Simulation summary

Ba2O6SnTi in P4/mmm, no. 123, [001] axis strained by +3%, remaining dimensions unchanged / GGA-PBE / average nearest-neighbor distance ⟨d_NN⟩ 2.209 Å / minimum first-shell distance around Ba 2.897 Å / longest Ba–neighbour distance in the first coordination sphere 2.950 Å
In5Sb4Bi in R3m / GGA-PBEsol / lowest Γ-point phonon frequency excluding acoustic modes (imaginary reported as negative) 20.72 cm⁻¹
ordered Al1.5Ga0.5O3 in R-3, no. 148, R-3 atomic arrangement with 29% mixed pairs / GGA-PBEsol / atomic volume 8.9 Å³/atom
In3Al3PAs5 in Cm, -1.5% uniaxial strain along [001] / HSE06@PBE / calculated bandgap 1.48 eV
CoMnTe2 in P-3m1, no. 164 / PET-OMat-S (machine-learned potential) / atomic volume 19.9 Å³/atom
AlCoMoTi in Pmmm, no. 47, -3% equibiaxial strain in (010) / PET-OMat-S (machine-learned potential) / lowest Γ-point phonon frequency excluding acoustic modes (imaginary reported as negative) 108.2 cm⁻¹
B4Nb3 in Immm, no. 71, -3% (001) biaxial strain, out-of-plane dimension fixed / GGA-PBE / average nearest-neighbor distance ⟨d_NN⟩ 2.038 Å / minimum first-shell distance around Nb 2.341 Å / longest Nb–neighbour distance in the first coordination sphere 2.585 Å
Al2Mn6Pt in P-62m, no. 189 / PW91 (remark: doubtful) / N(E) within ~0.2 eV of E_F 1.162 states/eV per atom
S4SnW in P2/m, no. 10 / rev-vdW-DF2 / heat of formation -0.54 eV per atom
zinc blende CSi, uniaxial [001] strain of -1.2% / GW (G0W0 from PBE) / calculated bandgap 1.98 eV [measured: unstrained CSi (3C, F-43m): band gap = 2.36 eV (approximate)]
MnO3Sr in P63/mmc, no. 194, in the BaMnO3 lattice / GGA-PBE / lowest Γ-point phonon frequency excluding acoustic modes (imaginary reported as negative) -117.3 cm⁻¹
ordered Hf0.2Ti0.8N in C2/m, no. 12 / GGA-PBE (remark: doubtful: it includes the strain energy of another functional's geometry) / heat of formation -1.76 eV per atom